the reaction CH3C* → CH3* + C* on Al-terminated Al3Ti(110)
functional: optB88-vdW//rev-vdW-DF2
remark: the same calculation in rev-vdW-DF2 missed its lab check
reaction barrier measured from the adsorbed reactant: 1.78 eV